Computed values

* SrMg2PtGe (I4mm), In substituting for Mg, 1 in 10: HSE06 ΔE_sub -0.28 eV
* reidite (zirconium silicate) (I41/a), Mg_Zr, 1/8 substitution: r2SCAN ΔE_sub 8.15 eV
* Ca3Mn2O7 (Cmc21), Cr substituting for Mn, 1 in 8: PBEsol (remark: not the ground state) ΔE_sub -0.33 eV
* AuSb3Se3 (P21/m), Si_Sb (next to 2 Au and 3 Se), 1/12 substitution: HSE06 ΔE_sub 0.24 eV
* Y4PtSe2S (P2/m), La_Y (next to 2 Pt, 1 S and 3 Se), 1/16 substitution: HSE06 ΔE_sub -0.11 eV
* Hf2Ge (P-62m), Zr_Hf (11-fold site), 1/18 substitution: OFR2 (remark: doubtful: it includes the strain energy of another functional's geometry) ΔE_sub -0.27 eV
* TiGeO4 (Pmmm), Hf_Ti (site 1 of 2), 1/8 substitution: PET-OMat-S (machine-learned potential) ΔE_sub -1.06 eV
* Mg4La5Ag (P4/mmm), Cu substituting for Ag, 1 in 4: PBEsol ΔE_sub 0.41 eV
* PtPdTe3S, Au_Pt in a sheet, 1/4 substitution: r2SCAN+rVV10 ΔE_sub 1.38 eV
* YIrSi3 (I4mm), Ge_Si (5-fold site), 1/15 substitution: PET-OMat-S (machine-learned potential) ΔE_sub 0.33 eV
* enargite-type copper selenophosphate, Sn_Cu (site 1 of 2), 1/12 substitution: r2SCAN ΔE_sub 1.33 eV
* PdPbF6 (R-3), Br_F, 1/24 substitution: PBEsol ΔE_sub 1.58 eV
* La2TiRh4Si3 (C222), Zn_Si (4-fold site), 1/9 substitution: PET-MAD-S 1.6 (machine-learned potential) ΔE_sub 1.40 eV
* CsHg (P-1), Cd_Hg (9-fold site), 1/16 substitution: HSE06 ΔE_sub 0.44 eV
* Y2RuNi (P4/mmm), Ta_Y, 1/16 substitution: r2SCAN+rVV10+SOC ΔE_sub 0.23 eV
* Na2AgSbBr6 (R3), Te_Br (site 1 of 2), 1/24 substitution: r2SCAN ΔE_sub 2.17 eV
* stannite copper cadmium germanium sulfide, B_Ge, 1/4 substitution: SG4 ΔE_sub 0.38 eV
* ordered Mg0.2Hg0.8Te (Cm), Al_Hg (site 3 of 4), 1/12 substitution: PBEsol (remark: doubtful) ΔE_sub -0.17 eV
* Mg5Sc3 (Cmmm), Ta substituting for Sc (14-fold site), 1 in 12: optPBE-vdW (remark: doubtful: it includes the strain energy of another functional's geometry) ΔE_sub 1.51 eV
* Mg2AgInTe4 (I-42m), Ga_In, 1/4 substitution: OFR2 ΔE_sub 0.17 eV
* wolframite-type nickel tungstate, Au_Ni, 1/4 substitution: r2SCAN (remark: not the ground state) ΔE_sub 4.28 eV
* ordered BaMg2In0.5Ga1.5 (P-4m2), Li_Mg (site 2 of 3), 1/16 substitution: r2SCAN+SOC ΔE_sub 0.40 eV
* MgZr2N3 (Pnma), Sn substituting for Mg, 1 in 8: PBEsol ΔE_sub 3.92 eV
* Sr2Pt4Ga3Bi (C222), Sn_Ga (4-fold site), 1/9 substitution: PET-OMat-S (machine-learned potential) ΔE_sub 0.04 eV